With GGA-PBE, we obtain for CuSn4 (Ccce) (+1.5% biaxial strain in the (010) plane) a lattice constant a of 6.506 Å, a lattice constant b of 11.87 Å, a lattice constant c of 6.492 Å, a density of 7.131 g/cm³, a mean distance to the nearest neighbour of 2.817 Å and a shortest distance from Sn to its first shell of neighbours of 2.817 Å.